formula & space group & theory & ΔHf [eV atom⁻¹] \\
\hline
ordered Ba0.25Ca0.75O & Cmmm, no. 65 & PBEsol & -2.84 \\